Simulation summary

With hybrid DFT (HSE06), we obtain for a Ge dangling bond (backed by two Ge and one O) with added OH near the interface of Al2O3 on Ge(001) (0.8 Å into the Ge from interface 1, the upper (001) face of Ge against Al2O3) (remark: one site in one model; shallow levels aren't counted; a lower structure may be missing; the passivant also bonds to other atoms) a stable charge across the gap of Ge of 0.00 e. Calculations on oxygen vacancy (V_O) in the vicinity of the GeO2/Ge(001) interface (within a-GeO2, 3.5 Å beyond interface 2, first shell of 2 Ge) with TASK (remark: one site in one model; shallow levels aren't counted) yield a stable charge across the gap of Ge of 0.00 e. With TASK, we obtain for a Si dangling bond (backed by two O and one Ge) near the interface of SiO2 on Ge(001) (at a depth of 1.1 Å in amorphous SiO2 from interface 2) (remark: one site in one model; shallow levels aren't counted) a stable charge across the gap of Ge of 1 e.